First-principles data

formula, case, functional, remark, IR intensity per cell from the dynamic dipole normal to the surface [km/mol]
Q³ α-cristobalite SiO2(101) surface (4.9 SiOH nm⁻²), "band of the Si-O stretch of O bonded to Si and Ta (mixed with the motion of the slab's own bonds; one mode per cell) at the reacting site before the step Ta-O-H* + HfCl4 → Ta-O-HfCl3* + HCl (earlier: TaCl5 binds at O-H and loses Cl as HCl, then H2O replaces the grafted group's Cl with OH, releasing HCl (four times)), computational cell 1.6 nm² in area", GGA-PBEsol, not checked against measurements, 370